the reaction Pt(CH3)3Cp(g) + CH3CH(CH3)OH(g) → Pt(s) + CH3C(CH3)O(g) + 4 C2H2(g) + 4 H2(g) was studied in ωB97M(2) with measured sublimation enthalpies (remark: the same calculation in ωB97M-V missed its lab check), where its ΔH(298 K) of reaction equals 8.18 eV. An O atom (neighbours Ga at 1.84 Å (which has 4 O), Ga at 1.86 Å (4 O), Ga at 1.98 Å (3 O); 2.16 Å from the defect) at an O vacancy (charge 0; the missing O was bonded to 3 Ga; nearest metals Ga at 1.4 Å, Ga at 1.6 Å, Ga at 2.3 Å, Ga at 3.1 Å and Ga at 3.6 Å) in amorphous Ga2O3 was studied in HSE06 on r²SCAN geometries (remark: such values missed their lab check; a learned potential made the glass), where its electric quadrupole coupling constant C_Q of the O-17 nucleus equals 6.50 MHz and its electric field gradient asymmetry parameter equals 0.25. One impact of a neutral 50 eV Ar atom on Cl-covered Si0.5Ge0.5(100)(2×1) (two Cl per dimer, one on each atom) (at 75° polar incidence onto a 0 K slab, trajectory passing 1.96 Å from Cl 2.0 Å over the top and 1.78 Å from Cl 1.9 Å over the top, depths measured from the host's highest atom, positive downward, negative above) was studied in r²SCAN molecular dynamics (remark: one trajectory, not a mean), where its projectile depth in the 25.9 fs snapshot equals -4.47 Å, its projectile depth in the 30.1 fs snapshot equals -4.30 Å, its projectile depth in the 39.4 fs snapshot equals -3.98 Å, its projectile depth in the 51.4 fs snapshot equals -3.76 Å, its projectile depth in the 81.6 fs snapshot equals -3.74 Å and its projectile depth in the 112 fs snapshot equals -4.37 Å. Within rev-vdW-DF2, Al(CH3CH(CH2)CH3)2(EtCp)_ads → Al(CH3CH(CH2)CH3)(EtCp)_ads + CH3CH(CH2)CH3_ads on the Al/Ru-terminated RuAl (110) surface is found to have an Al-C bond length in the transition state (breaking bond) of 2.99 Å, a magnitude of the imaginary vibrational wavenumber at the saddle point, slab kept rigid of 87 1/cm, a net atomic Bader charges summed over the adsorbate in the transition state of -0.21 e and a ZPE correction to the forward barrier of 0.00 eV. Within LDA on r²SCAN+rVV10 geometries, a freestanding (001)-oriented ZrO2 thin film 3 cation layers thick, cut from the ferroelectric orthorhombic Pca2_1 phase (P ∥ c, 2 H2O(ads) per face and 1 H⁺ transferred (+ face → − face) per 27 Å² cell) (remark: not checked against measurements; the bare film is only metastable) is found to have a reaction energy per cell of the bare film taking up H2O (negative when exothermic) of -9.718 eV. Si on In's site next to a vacancy of P in zinc-blende InP [F-43m] (charge 0, atom: P with 1 Si at 2.34 Å and 3 In at 2.57 to 2.59 Å, 2.3 Å from the defect) was studied in r²SCAN ΔSCF (remark: such values missed their lab check, which had only other elements; one k-point can split like atoms by about 0.3 eV), where its P 2p core-level shift relative to the perfect crystal equals 0.18 eV, its P 2p BE shift due to initial-state effects, relative to the perfect lattice equals 0.20 eV and its core-hole screening component of the phosphorus 2p XPS chemical shift vs. the defect-free crystal equals -0.02 eV. The band of the antisymmetric C-H stretch of CH3 bonded to N (the higher in wavenumber of 2 such; 2 modes per cell) at the reacting site before the step O-H* + (O)2Hf(C5H5)(NMe2)* → (O)3Hf(C5H5)* + HNMe2 (earlier: HfCp(NMe2)3 binds at O-H and loses NMe2 as HNMe2, then the grafted group loses NMe2 as HNMe2 to another O-H) on amorphous SiO2 with 4.1 OH/nm² (1.5 nm² per periodic cell) was studied in rev-vdW-DF2 (remark: one small patch, and a learned potential made the glass), where its ⟨d⟩ of the stretching bonds equals 1.104 Å. Within HISS, a Si vacancy with added 2 H near the interface of nitrided SiO2 on 4H-SiC(11-20) (2.2 Å on the 4H-SiC side of interface 1) (remark: one site in one model; not checked against measurements) is found to have an E_b relative to 2 free H atoms (positive if bound), at fixed charge q = -2 of 8.81 eV. An In atom (bonded to 5 O; 3.89 Å from the defect) at an O vacancy (charge 0; the missing O was bonded to 3 In; nearest metals In at 1.7 Å, In at 1.8 Å, In at 2.1 Å, In at 3.5 Å and In at 3.8 Å) in amorphous indium-zinc oxide (5:1 In:Zn) was studied in r2SCAN meta-GGA (remark: such values missed their lab check, which had only other elements; a learned potential made the glass; it may ionize in a larger cell), where its ¹¹⁵In NQCC (C_Q) equals 160 MHz and its electric field gradient asymmetry parameter equals 0.80. C at the Al position adjacent to Y at the Al position in α-aluminum(III) oxide (charge 0, spin 1/2, about C1 symmetry, nucleus: O with 4 Al at 1.85 to 1.98 Å, 2.5 Å from the atom with the most spin) was studied in HSE06 hybrid DFT, where its isotropic part of the ¹⁷O hyperfine tensor equals -11.6 MHz, its axial component of the ¹⁷O hyperfine tensor, (A∥ − A_iso)/2 equals -4.01 MHz, its ¹⁷O quadrupole coupling constant equals 2.55 MHz, its asymmetry parameter η equals 0.57, its net spin within the atom's Voronoi cell equals 0.025 electrons and its N_s↑ − N_s↓ in the atom's PAW sphere equals 0.001 electrons. Within TASK on r²SCAN+rVV10 geometries, a ferroelectric o-phase (Pca21) ZrO2 (001) layer between two grounded Ti-terminated TiN (111) contacts (8 cation planes thick, rock-salt TiN strained to fit the film, abrupt single-domain model, polarization counted from cubic fluorite, with 1/2 H added for each outermost cation at its top interface, at the bottom electrode) (remark: the same calculation in r2SCAN+rVV10 missed its lab check; a band edge is near the Fermi level in r2SCAN+rVV10, so carriers may spill into the film; electrons in the film probably pin an interface's barrier; includes any change in the interface's bonding) is found to have a switching-induced shift of the electron injection barrier (P away from minus toward the electrode) of 0.91 eV. the third reaction intermediate for OH⁻-induced rupture of the Si-Ge bond in a SiF3-Ge(GeH3)3 cluster representing SiGe, in aqueous solution (3 further explicit waters, etchant at 1 mol/L, associative path; at this point: with the bond broken and a new group on the center) was studied in B3LYP-D4/C-PCM, where its length of the Si–Ge bond to the leaving group equals 4.713 Å. oxygen vacancy near the HfO2/GaN(0001) interface (amorphous HfO2 on GaN(0001) (Ga face), interface no. 1, 0.8 Å from the interface into the HfO2, nearest neighbours 1 Ga + 2 Hf) was studied in TASK (remark: one site in one model; includes a wider rearrangement of the stack; not converged with the cell's size; a lower structure may be missing; the same calculation in HSE06 missed its lab check), where its defect transition level (+2/0) above E_V of GaN equals 1.56 eV. Within r²SCAN with a full core hole, the O atom (of those within 4 Å) whose 1s level changes most at an O vacancy (charge 0) in amorphous Ga-Zn oxide (Ga:Zn = 5:1) (remark: such values missed their lab check; a learned potential made the glass; some sites include a lasting rearrangement of the glass) is found to have a mean O K-edge absorption onset over the 7 sites bonded to 3 Ga (cross-section threshold 0.25 Mb, 1 eV broadening, calibrated to the measured ZnO peak) of 532.58 eV, a ⟨E_onset⟩ of O K-edge XAS over the 3 sites bound to 3 Ga and 1 Zn (σ = 0.25 Mb, 1 eV smearing, energy scale set by the measured ZnO peak) of 532.50 eV, a spectral center of mass of the oxygen K-edge XAS within 528–548 eV, after 1 eV broadening and alignment to the measured ZnO peak, mean over 32 sites of 538.74 eV, an O K-edge absorption centroid (528–548 eV, 1 eV broadening, calibrated to the measured ZnO peak, minimum over 32 sites) of 538.23 eV, a normalized first moment of the O K-edge XAS over 528–548 eV (1 eV broadening, energy axis aligned to the experimental ZnO peak, highest of 32 sites) of 539.20 eV and a 1σ spread of the O K-edge absorption centroid over 32 sites of 0.25 eV. Within HSE06 on r²SCAN geometries, substitutional Ni on the Ga site at the As-core 90° Shockley partial in GaAs (gallium monoarsenide) [F-43m] (Burgers vector 1/6⟨112⟩, line along ⟨110⟩, glide plane (111), core structure: glide set, with the double-period reconstruction, one defect per 16.0 Å of line) (remark: the same calculation in r2SCAN missed its lab check in Si; includes the potential of a charged line, which depends on the cell) is found to have a segregation energy from the bulk (charge state -1) to the dislocation core (charge state -2), Fermi level at mid-gap, sign chosen so that positive means attraction of 0.82 eV and a binding energy to the dislocation in charge state -1 (positive = attractive) of 0.60 eV. Within rev-vdW-DF2, substitutional H replacing one Si atom at a depth of 5.1 Å beneath the Si-terminated C49-TiSi2(021) surface (axes a < c < b, H sits at the side of the vacancy, whose formation is included) (remark: the real surface would probably be partly covered by its own adatoms) is found to have a height of H relative to the top atomic plane of the clean surface of -4.43 Å, a displacement Δr of H from its nominal lattice site of 1.03 Å, a H–Si nearest-neighbour distance of 1.69 Å, a H–Ti nearest-neighbour distance of 1.87 Å, a q_Bader(H) of -0.51 e and a maximum host-atom displacement Δr_max of 0.12 Å. partially F-substituted Si(100)-(2×1):Br (one Br per dimer atom, 1.7 Br nm⁻² exchanged for F) (1.18 nm² slab cell) was studied in r²SCAN+rVV10 (remark: this method missed its lab check on level shifts), where its E_VBM − E_vac for the upper half of the slab equals -6.09 eV and its lowest unoccupied eigenvalue of the upper half of the slab, aligned to the vacuum level equals -4.82 eV. A surface Ni atom (bonded to 5 Si, and to I of the adsorbate; 0.1 Å above the adsorbate-free surface's top heavy atom) beside reacted TiI4 (split into I2Ti (on Ni and Si), I (on Si) and I (on Ni)) on clean NiSi(010) surface (indexed in Pnma with b as the shortest axis) (adsorption density 0.89 nm⁻²) was studied in RPBE ΔSCF on r²SCAN+rVV10 geometries (remark: its lab check passed, but had no case like this; the thin slab distorts; the surface is metastable, as it has a lower form; other products may be lower), where its ΔE_B(Ni 2p3/2) relative to the substrate line equals -0.87 eV. the reaction Rh(C2H4)* → Rh* + C2H4* on Rh(100) was studied in rev-vdW-DF2 (remark: this method puts whole depositions too far uphill), where its surface reaction energy ΔE, each adsorbate in its own cell equals 0.10 eV. An O atom (bonded to 1 Si at 1.56 Å and 1 Hf at 2.00 Å with an angle of 126°; 4.0 Å from the defect's centre; 0.1 Å into the amorphous HfO2 from the SiO2/HfO2 interface nearest the channel's upper face) at an O vacancy (charge 0; 3.5 Å into the amorphous HfO2 from the SiO2/HfO2 interface nearest the channel's upper face) in a stack of HfO2-on-SiO2 dielectric stack on the (001) surface of silicon was studied in HSE06 hybrid DFT (remark: one small model of the interface), where its oxygen partial atomic charge (IAO scheme, ground state) equals -0.86 e. Within r2SCAN meta-GGA, an O atom (bonded to 1 In and 2 Ga; 3.50 Å from the defect) at interstitial H (charge -1; as H on metal; nearest metals Ga at 1.5 Å, Ga at 3.0 Å, Ga at 3.0 Å, Ga at 3.2 Å and Ga at 3.3 Å) in amorphous In-Ga oxide (In:Ga = 1:5) (remark: not checked against measurements; a learned potential made the glass; usually not the lowest form at this charge; without the cell's charged background, about 0.2 eV higher per unit of positive charge; with the core hole its sign may differ) is found to have an O 1s binding energy shift in the initial-state approximation, relative to the O mean in the pristine film of 0.35 eV and an initial-state ΔBE(O 1s) vs. the same atom without the defect of 0.06 eV. a shorted capacitor of polar (Pca21) Hf0.5Zr0.5O2 (001) between Ti-ended TiN(111) electrodes (8 cation planes thick, ordered alloy, rock-salt TiN strained to fit the film, abrupt single-domain model, polarization counted from cubic fluorite, with V in place of all the outermost cations and 1/2 O added for each outermost cation at its top interface, polarized away from the top interface) was studied in LDA on r²SCAN+rVV10 geometries (remark: not checked against measurements; some inner layers became distorted; sensitive to spin; the reference film became distorted at an interface), where its top-interface n-type SBH change from its stoichiometric value equals 1.13 eV. a parallel bilayer of H-WTe2 on PtS2 in AbC BcB stacking (stacking written from the bottom layer up, anion sites capitalized, lattice mismatch fully accommodated by strain) was studied in HSE06 on r²SCAN+rVV10 geometries (remark: not checked against measurements), where its calculated band-gap energy equals 0.84 eV. A Ga atom (bonded to 4 O; 3.71 Å from the defect) at an O vacancy (charge 0; the missing O was bonded to 1 In and 2 Ga; nearest metals Ga at 1.4 Å, In at 1.9 Å, Ga at 2.2 Å, In at 3.6 Å and Ga at 3.7 Å) in amorphous In-Ga oxide (In:Ga = 1:1) was studied in HSE06 on r²SCAN geometries (remark: such values missed their lab check; a learned potential made the glass), where its quadrupole interaction constant C_Q of the ⁷¹Ga nucleus equals 34.1 MHz.